First-principles data

alpha-Mg₂C₃, (001) surface, d_slab = 5.6 Å by HSE06 → calculated Eg^dir 1.434 eV
BaCo₂Si₂, (101) surface slab, ca. 11 Å thick, in the ordered crystal's own setting, outermost Si sites occupied by As by PBEsol → work function φ 4.29 eV